Calculated properties

When a pair made of an Y-for-Hf substitution and an Al-for-Zr substitution in ordered Hf$_{0.5}$Zr$_{0.5}$O$_{2}$ (space group Pc) (alloy with ordered site occupancies, energetically preferred defect structure taken separately for each charge) is calculated with DD-r2SCAN (remark: not checked against measurements), the minimum principal component of the elastic dipole tensor, charge state -2, Fermi level at the valence band maximum (positive for expansion) is -0.7 eV, the intermediate principal component of the defect elastic dipole in charge state -2, Fermi energy at the valence-band maximum, positive for a defect that expands the host is 3.2 eV and the maximum principal elastic dipole, charge -2, E$_{F}$ − E$_{VBM}$ = 0 (positive for expansion) is 16.8 eV.
We ran transition-state theory on HSE06-D3(BJ)//r2SCAN+rVV10 on the reaction O-Sb(OEt)2* + H2O + H2O → O-Sb(OH)(OEt)* + EtOH + H2O (co-reactant's ligand exchange; following O-H* + Sb(OEt)3 → O-Sb(OEt)2* + EtOH; the grafted Sb is bonded to one O of the surface) on SiO$_{2}$(101) surface (α-cristobalite) bearing 4.9 OH/nm² as single silanols (periodic surface cell, 1.63 nm²) (remark: r2SCAN+rVV10 missed its lab check on barriers; the products lie above the transition state) and found that its log₁₀ of the first-order rate constant for reaction from the adsorbed state, in s⁻¹, at 100 °C is 1.0, its log₁₀ of the first-order rate constant for reaction from the adsorbed state, in s⁻¹, at 200 °C is 3.2, its log₁₀ of the first-order rate constant for reaction from the adsorbed state, in s⁻¹, at 300 °C is 4.7 and its log₁₀ of the first-order rate constant for reaction from the adsorbed state, in s⁻¹, at 400 °C is 5.7.
When C in an interstitial position in clausthalite (PbSe) is calculated with r2SCAN+rVV10 (remark: this charge state isn't settled), the Bader charge of the C atom in charge state 0 is -0.89 e.
We ran LAK with a full core hole on r2SCAN geometries on the mean spectrum of 8 random O atoms in amorphous indium gallium zinc oxide with an atomic ratio of In:Ga:Zn = 2:3:1 (undefected host, quenched structure no. 6, broadening width 1 eV, energies corrected to reproduce the experimental peak in ZnO) (remark: such values missed their lab check; a learned potential made the glass) and found that its oxygen K-edge XAS onset (0.25 Mb cross-section threshold) is 532.18 eV, its center of gravity of the O K-edge absorption from 528 to 548 eV is 538.47 eV and its E$_{peak}$ of the O K-edge absorption (single peak) is 534.9 eV.